Computed values

When NaSbTeSe [P212121] (gap: HSE06, wavelength: 589, thickness: 500) is calculated with an independent-particle absorption spectrum with spin-orbit coupling (r²SCAN, with HSE06's shift), the calculated energy of the absorption threshold above the fundamental gap, including spin–orbit interaction is 0.01 eV, the n(589 nm) with SOC is 3.61 and the birefringence at 589 nm with SOC is 3.677.

We ran an independent-particle absorption spectrum with spin-orbit coupling (PBE, with HSE06's shift) on lithium lead bromide (LiPbBr3) [Pnma] (gap: HSE06, wavelength: 589, thickness: 500) and found that its calculated energy of the absorption threshold above the fundamental gap, including spin–orbit interaction is 0.04 eV, its spread in the absorption edge across light polarizations with SOC is 0.13 eV, its α at 589 nm with spin–orbit interaction is 0.00 per μm, its maximum theoretical photovoltaic efficiency of a 500 nm thick absorber layer including spin-orbit coupling is 1.2 %, its n(589 nm) with SOC is 2.43 and its birefringence at 589 nm with SOC is 0.082.

We ran an independent-particle absorption spectrum with spin-orbit coupling (PBE, with HSE06's shift) on CsLiPtSe3 [P21/m] (gap: HSE06, wavelength: 589, thickness: 500) and found that its calculated energy of the absorption threshold above the fundamental gap, including spin–orbit interaction is 0.31 eV, its spread in the absorption edge across light polarizations with SOC is 0.27 eV, its α at 589 nm with spin–orbit interaction is 10.23 per μm, its maximum theoretical photovoltaic efficiency of a 500 nm thick absorber layer including spin-orbit coupling is 22.9 %, its n(589 nm) with SOC is 3.80 and its birefringence at 589 nm with SOC is 0.901.

When AgAlTe2 [I-42d] (gap: HSE06, wavelength: 589, thickness: 500) is calculated with an independent-particle absorption spectrum with spin-orbit coupling (PBE, with HSE06's shift), the calculated energy of the absorption threshold above the fundamental gap, including spin–orbit interaction is 0.10 eV, the spread in the absorption edge across light polarizations with SOC is 0.13 eV, the α at 589 nm with spin–orbit interaction is 1.39 per μm, the maximum theoretical photovoltaic efficiency of a 500 nm thick absorber layer including spin-orbit coupling is 20.5 %, the n(589 nm) with SOC is 3.19 and the birefringence at 589 nm with SOC is 0.032.